Calculated properties

Ta<sub>5</sub>Ru<sub>6</sub>Pt (Immm) | MACE-MPA-0 (machine-learned potential) | formation energy per atom -0.41 eV/atom